DFT results

With DFT (r2SCAN), we obtain for Mn$_3$Au$_5$ intermetallic (C2/m) a 3d-projected electron count per Mn site in the occupied bands of 5.5, a band center ε_3d − E$_F$ of occupied Mn states of -3.55 eV, a 5d-projected electron count per Au site in the occupied bands of 9.7 and a band center ε_5d − E$_F$ of occupied Au states of -4.93 eV. With DFT (r2SCAN), we obtain for Pd2PtAg2 (R-3m) a 4d-projected electron count per Pd site in the occupied bands of 9.3, a band center ε_4d − E$_F$ of occupied Pd states of -2.36 eV, a 5d-projected electron count per Pt site in the occupied bands of 8.9, a band center ε_5d − E$_F$ of occupied Pt states of -3.01 eV, a 4d-projected electron count per Ag site in the occupied bands of 9.9 and a band center ε_4d − E$_F$ of occupied Ag states of -4.66 eV. Calculations on thallium bismuth bromide (Tl$_4$BiBr$_7$) (C2/m) with r²SCAN+rVV10 yield a 6s-projected electron count per Tl site in the occupied bands of 1.9, a band center ε_6s − E$_{VBM}$ of occupied Tl states of -3.64 eV, a 6p-projected electron count per Tl site in the occupied bands of 0.8, a 6s-projected electron count per Bi site in the occupied bands of 2.0, a band center ε_6s − E$_{VBM}$ of occupied Bi states of -9.89 eV and a 6p-projected electron count per Bi site in the occupied bands of 2.0. Calculations on Cl1 N1 Zn2 (Pna2$_1$) with DFT (r2SCAN) yield a 3d-projected electron count per Zn site in the occupied bands of 9.9, a band center ε_3d − E$_{VBM}$ of occupied Zn states of -5.38 eV, a 2p-projected electron count per N site in the occupied bands of 4.9, a band center ε_2p − E$_{VBM}$ of occupied N states of -2.27 eV, a 3p-projected electron count per Cl site in the occupied bands of 5.7 and a band center ε_3p − E$_{VBM}$ of occupied Cl states of -2.61 eV. With DFT (r2SCAN), we obtain for Zn4OF6 (P42/nmc) a 3d-projected electron count per Zn site in the occupied bands of 9.9, a band center ε_3d − E$_{VBM}$ of occupied Zn states of -3.54 eV, a 2p-projected electron count per O site in the occupied bands of 5.4, a band center ε_2p − E$_{VBM}$ of occupied O states of -2.27 eV, a 2p-projected electron count per F site in the occupied bands of 5.8 and a band center ε_2p − E$_{VBM}$ of occupied F states of -3.12 eV. Calculations on CaAl2SiN4 (Pmn21) with DFT (r2SCAN) yield a 3p-projected electron count per Al site in the occupied bands of 0.9, a band center ε_3p − E$_{VBM}$ of occupied Al states of -3.30 eV, a 3p-projected electron count per Si site in the occupied bands of 1.1, a band center ε_3p − E$_{VBM}$ of occupied Si states of -4.06 eV, a 2p-projected electron count per N site in the occupied bands of 4.6 and a band center ε_2p − E$_{VBM}$ of occupied N states of -2.53 eV. With DFT (r2SCAN), we obtain for Mg$_3$MoPd$_{12}$ intermetallic (P4/mmm) a 4d-projected electron count per Mo site in the occupied bands of 5.0, a band center ε_4d − E$_F$ of occupied Mo states of -3.14 eV, a 4d-projected electron count per Pd site in the occupied bands of 9.4 and a band center ε_4d − E$_F$ of occupied Pd states of -2.76 eV. With DFT (r2SCAN), we obtain for Y$_5$NiGa$_2$ intermetallic (Pbam) a 4p-projected electron count per Ga site in the occupied bands of 2.6 and a band center ε_4p − E$_F$ of occupied Ga states of -1.41 eV.